| Compound | Theory | Zero-point energy change on adsorption [eV] | Net Bader charge on the adsorbate [e] | Work function change on adsorption (one adsorbate per 1.0 nm²) [eV] | Highest harmonic wavenumber of the adsorbate [cm-1] |
|---|---|---|---|---|---|
| CH<sub>3</sub>NH<sub>2</sub>* on Al-terminated NiAl(100) | rev-vdW-DF2 | 0.08 | -0.13 | -0.76 | 3300 |